{"compound": "Si• with Ge, O and Si back bonds near the interface of HfO2/SiO2 on Si0.75Ge0.25(001) coherently strained to Si", "system": "0.6 Å beneath interface 1 in Si0.75Ge0.25, upper (001) Si0.75Ge0.25–SiO2 interface", "method": "TASK", "remark": "one site in one model; shallow levels aren't counted", "thermodynamically stable charge state for EF at the Si0.75Ge0.25 valence band maximum [e]": 1, "stable defect charge state at EF = EC of Si0.75Ge0.25 [e]": 0.00}
{"compound": "V_Si near the fully strained Si0.75Ge0.25/Si(001) heterointerface", "system": "0.7 Å on the Si side of interface 1, site bonded to 4 Si atoms", "method": "TASK", "remark": "one site in one model; shallow levels aren't counted; a nearby site is lower; a lower state of another sort isn't counted", "thermodynamically stable charge state for EF at the Si0.75Ge0.25 valence band maximum [e]": 0.00, "stable defect charge state at EF = EC of Si0.75Ge0.25 [e]": -2}
{"compound": "a Ge vacancy near the interface of SiO2 on Si0.75Ge0.25(001) strained to Si", "system": "7.7 Å into the Si0.75Ge0.25 from interface 1, at a site bonded to 1 Ge + 3 Si", "method": "TASK", "remark": "one site in one model; shallow levels aren't counted", "thermodynamically stable charge state for EF at the Si0.75Ge0.25 valence band maximum [e]": 0.00, "stable defect charge state at EF = EC of Si0.75Ge0.25 [e]": -2}